Calculated properties

When Br3Cs2Tl in #12 is calculated with r2SCAN+rVV10, the volume is 43.0 Å³ per atom.